Simulation summary

Zr$_3$Ir$_2$PdIn$_2$Al [Amm2, No. 38] by r²SCAN → CIE L* 78, CIE a* 0.00, CIELAB yellow-blue coordinate b* 1, C* (CIELAB color) 1
Lu$_2$Au [Pnma, No. 62] by r²SCAN → CIE L* 77, CIE a* -2, CIELAB yellow-blue coordinate b* 5, C* (CIELAB color) 5
TiTa2Mn3 [P4/mmm] by r²SCAN → CIE L* 80, CIE a* 0.00, CIELAB yellow-blue coordinate b* -2, C* (CIELAB color) 2
Pd$_5$GeSb [P4/mmm, No. 123] by r²SCAN → CIE L* 79, CIE a* 0.00, CIELAB yellow-blue coordinate b* 1, C* (CIELAB color) 1
Zr$_2$Zn$_2$C [R$\bar{3}$m, No. 166] by r²SCAN → CIE L* 82, CIE a* 1, CIELAB yellow-blue coordinate b* 4, C* (CIELAB color) 4
La$_3$Pt$_2$Ga$_9$ [Immm, No. 71] by r²SCAN → CIE L* 81, CIE a* -1, CIELAB yellow-blue coordinate b* 4, C* (CIELAB color) 4
GdMgPd [P$\bar{6}$2m, No. 189] by r²SCAN → CIE L* 81, CIE a* 0.00, CIELAB yellow-blue coordinate b* 13, C* (CIELAB color) 13
Dy$_5$Ge$_3$B [P6$_3$/mcm, No. 193] by r²SCAN → CIE L* 73, CIE a* -1, CIELAB yellow-blue coordinate b* 2, C* (CIELAB color) 2
CrTiN$_2$ [R$\bar{3}$m, No. 166] by r²SCAN → CIE L* 63, CIE a* 9, CIELAB yellow-blue coordinate b* -2, C* (CIELAB color) 9
Pd$_7$CuP$_2$ [I4/mmm, No. 139] by r²SCAN → CIE L* 76, CIE a* 4, CIELAB yellow-blue coordinate b* 0.00, C* (CIELAB color) 4
MoPt$_3$Si$_4$ [Pnma, No. 62] by r²SCAN → CIE L* 72, CIE a* 2, CIELAB yellow-blue coordinate b* -1, C* (CIELAB color) 2
Pd$_4$Ag$_3$Sn [I4/mmm, No. 139] by r²SCAN → CIE L* 80, CIE a* 1, CIELAB yellow-blue coordinate b* 4, C* (CIELAB color) 4
Sc$_2$W$_2$C$_3$ [C2/m, No. 12] by r²SCAN → CIE L* 73, CIE a* 0.00, CIELAB yellow-blue coordinate b* 6, C* (CIELAB color) 6
NbNiPt$_2$ [Pmmn, No. 59] by r²SCAN → CIE L* 81, CIE a* 0.00, CIELAB yellow-blue coordinate b* -1, C* (CIELAB color) 1
MnFe$_4$IrSi$_2$ [P$\bar{4}$m2, No. 115] by r²SCAN → CIE L* 79, CIE a* -2, CIELAB yellow-blue coordinate b* 0.00, C* (CIELAB color) 2
ScRu5Ga4 [P4/mmm] by r²SCAN → CIE L* 68, CIE a* -3, CIELAB yellow-blue coordinate b* -6, C* (CIELAB color) 6
Hf$_3$Zr$_2$In$_2$ [C2/m, No. 12] by r²SCAN → CIE L* 78, CIE a* 2, CIELAB yellow-blue coordinate b* 3, C* (CIELAB color) 4
Ta$_6$Cr$_7$ [R$\bar{3}$m, No. 166] by r²SCAN → CIE L* 83, CIE a* 0.00, CIELAB yellow-blue coordinate b* 0.00, C* (CIELAB color) 0.00
germanium selenide [R$\bar{3}$m, No. 166] by r2SCAN+rVV10 → CIE L* 71, CIE a* 1, CIELAB yellow-blue coordinate b* 2, C* (CIELAB color) 2
Sc$_2$Co$_3$Si [R$\bar{3}$m, No. 166] by r²SCAN → CIE L* 79, CIE a* 2, CIELAB yellow-blue coordinate b* 4, C* (CIELAB color) 5
Hf$_6$SnSb$_2$ [P$\bar{6}$2m, No. 189] by r²SCAN → CIE L* 82, CIE a* -6, CIELAB yellow-blue coordinate b* 18, C* (CIELAB color) 18
Sr2Cu2Al3 [C2/m] by r²SCAN → CIE L* 78, CIE a* 2, CIELAB yellow-blue coordinate b* 1, C* (CIELAB color) 2
Ti$_4$GeC$_2$Sb [P$\bar{6}$m2, No. 187] by r²SCAN → CIE L* 75, CIE a* -4, CIELAB yellow-blue coordinate b* 7, C* (CIELAB color) 8
PdPt$_4$Ag [P4/mmm, No. 123] by r²SCAN → CIE L* 88, CIE a* 1, CIELAB yellow-blue coordinate b* 4, C* (CIELAB color) 4
rock-salt yttrium monoselenide by r²SCAN → CIE L* 82, CIE a* 3, CIELAB yellow-blue coordinate b* 46, C* (CIELAB color) 46
Y$_4$C$_2$F [Imma, No. 74] by r²SCAN → CIE L* 61, CIE a* 1, CIELAB yellow-blue coordinate b* 3, C* (CIELAB color) 3
CaLa$_3$Si$_8$ [P$\bar{4}$m2, No. 115] by r²SCAN → CIE L* 78, CIE a* 2, CIELAB yellow-blue coordinate b* 6, C* (CIELAB color) 6
Sr$_2$CaSi$_6$ [P6/mmm, No. 191] by r²SCAN → CIE L* 78, CIE a* 6, CIELAB yellow-blue coordinate b* 35, C* (CIELAB color) 35
ScMgRh4 [F-43m] by r²SCAN → CIE L* 87, CIE a* -1, CIELAB yellow-blue coordinate b* 4, C* (CIELAB color) 4
SrAg$_2$In$_2$ [I4/mmm, No. 139] by r²SCAN → CIE L* 90, CIE a* -3, CIELAB yellow-blue coordinate b* 16, C* (CIELAB color) 17
LaNi$_9$Si$_4$ [I4/mcm, No. 140] by r²SCAN → CIE L* 76, CIE a* -1, CIELAB yellow-blue coordinate b* 5, C* (CIELAB color) 5
LaNbRuGe$_2$ [I$\bar{4}$m2, No. 119] by r²SCAN → CIE L* 74, CIE a* 4, CIELAB yellow-blue coordinate b* -3, C* (CIELAB color) 5